DFT results

rev-vdW-DF2 run on N2H4 adsorbed on Ru(0001) precovered with 2.0 tmm per nm², 1.02 nm² cell, tmm: trimethylenemethane finished: shortest N-Ru distance (adsorbate N, surface Ru) = 2.19 angstrom, intramolecular N–H bond length of the adsorbed species = 1.03 angstrom, d(N–N) in the adsorbate = 1.47 angstrom